Compound	Space group	Method	Remark	Result
ordered Hg0.5Zn0.5Te0.5S0.5	R3m	DFT-HSE06	-	computed least direct gap 0.60 eV
Sr2CuNiN2	P21/m	DFT-r2SCAN	-	shear modulus 37 GPa; Young's modulus 96 GPa
Ba3CrO6	C2/m	DFT-HSE06	-	volume 15.8 Å³/atom
κ-Zr9Re4O3	-	DFT-r2SCAN	-	volume 16.9 Å³/atom
V12FeSi3	Pmmm	DFT-r2SCAN	-	formation energy -0.40 eV/atom
LaMg3H8	Pm-3m	DFT-r2SCAN	-	volume 10.6 Å³/atom
chalcopyrite NaPN2	-	AFQMC on cohesion (with the RPA's size correction)	-	cohesive energy by AFQMC 4.34 eV per atom; share of the cohesive energy that comes from correlation 48 %
TmCoI	P-3m1	r²SCAN+rVV10	4f moments left out; the magnetic order is undecided	magnetic moment 0.37 μB/atom